The 48 Ga atoms in amorphous oxide with a metal composition of In:Ga:Zn = 1:4:1 (pristine structure from quench run 5) was studied in r2SCAN (remark: not checked against measurements; a learned potential made the glass), where its standard deviation over atoms of the initial-state Ga 1s shift equals 0.32 eV, its lowest initial-state Ga 1s binding-energy shift (relative to their mean) equals -0.52 eV and its highest initial-state Ga 1s binding-energy shift (relative to their mean) equals 0.70 eV.